First-principles data

r2SCAN shifted to the HSE06 gap gives KAcZn2H8 in P-3 a photon energy hν at the 1 per micron onset of direct absorption of 4.18 eV, a calculated blueshift of the absorption onset from the bandgap of 0.01 eV, a photon energy hν at the 10 per micron onset of direct absorption of 4.32 eV, a coefficient of direct absorption for 589 nm light of 0.00 per μm and a theoretical maximum power conversion efficiency of a 0.5 μm thick solar cell from direct absorption of 0.0 %.
r2SCAN+rVV10 shifted to the HSE06 gap predicts that Li2YInBr6 in R3 has a photon energy hν at the 1 per micron onset of direct absorption of 4.02 eV, a calculated blueshift of the absorption onset from the bandgap of 0.06 eV, a photon energy hν at the 10 per micron onset of direct absorption of 4.03 eV, a coefficient of direct absorption for 589 nm light of 0.00 per μm and a theoretical maximum power conversion efficiency of a 0.5 μm thick solar cell from direct absorption of 0.0 %.
r2SCAN+rVV10 shifted to the HSE06 gap gives Mg3In2Cl8 in C2/m a photon energy hν at the 1 per micron onset of direct absorption of 4.56 eV, a calculated blueshift of the absorption onset from the bandgap of 0.21 eV, a photon energy hν at the 10 per micron onset of direct absorption of 4.59 eV, a coefficient of direct absorption for 589 nm light of 0.00 per μm and a theoretical maximum power conversion efficiency of a 0.5 μm thick solar cell from direct absorption of 0.0 %.
r2SCAN shifted to the HSE06 gap gives Ca4Nb2O9 in P1 a photon energy hν at the 1 per micron onset of direct absorption of 4.74 eV, a calculated blueshift of the absorption onset from the bandgap of 0.66 eV, a photon energy hν at the 10 per micron onset of direct absorption of 5.18 eV, a coefficient of direct absorption for 589 nm light of 0.00 per μm and a theoretical maximum power conversion efficiency of a 0.5 μm thick solar cell from direct absorption of 0.0 %.
r2SCAN+rVV10 shifted to the HSE06 gap predicts that RbThSe2F in P21/m has a photon energy hν at the 1 per micron onset of direct absorption of 3.60 eV, a calculated blueshift of the absorption onset from the bandgap of 0.20 eV, a photon energy hν at the 10 per micron onset of direct absorption of 3.74 eV, a coefficient of direct absorption for 589 nm light of 0.00 per μm and a theoretical maximum power conversion efficiency of a 0.5 μm thick solar cell from direct absorption of 1.0 %.
r2SCAN shifted to the HSE06 gap gives Cs3HgCd2F9 in P-3m1 a photon energy hν at the 1 per micron onset of direct absorption of 5.57 eV, a calculated blueshift of the absorption onset from the bandgap of 1.48 eV, a photon energy hν at the 10 per micron onset of direct absorption of 6.05 eV, a coefficient of direct absorption for 589 nm light of 0.00 per μm and a theoretical maximum power conversion efficiency of a 0.5 μm thick solar cell from direct absorption of 0.0 %.
r2SCAN shifted to the HSE06 gap predicts that Zn3V2O8 in C2/c has a photon energy hν at the 1 per micron onset of direct absorption of 4.77 eV, a calculated blueshift of the absorption onset from the bandgap of 0.16 eV, a photon energy hν at the 10 per micron onset of direct absorption of 4.89 eV, a coefficient of direct absorption for 589 nm light of 0.00 per μm and a theoretical maximum power conversion efficiency of a 0.5 μm thick solar cell from direct absorption of 0.0 %.
r2SCAN+rVV10 shifted to the HSE06 gap predicts that TlPbI3 in Cmcm has a photon energy hν at the 1 per micron onset of direct absorption of 3.11 eV, a calculated blueshift of the absorption onset from the bandgap of 0.36 eV, a photon energy hν at the 10 per micron onset of direct absorption of 3.40 eV, a coefficient of direct absorption for 589 nm light of 0.00 per μm and a theoretical maximum power conversion efficiency of a 0.5 μm thick solar cell from direct absorption of 4.1 %.